First-principles data

* CuGa2AsTe2 [I-4m2]: MPB, on r2SCAN+rVV10 with the gap of HSE06 min. pitch of two adjacent waveguides operating at 1550 nm 1008 nm
* GaCu₂BS₄ [I4̄]: MPB, on r2SCAN+rVV10 with the gap of HSE06 min. pitch of two adjacent waveguides operating at 1550 nm 1482 nm
* CuBSeS [I212121]: MPB, on r2SCAN with the gap of HSE06 min. pitch of two adjacent waveguides operating at 1550 nm 1354 nm
* AuHgTeF [P2₁/m]: MPB, on r2SCAN with the gap of HSE06 min. pitch of two adjacent waveguides operating at 1550 nm 1175 nm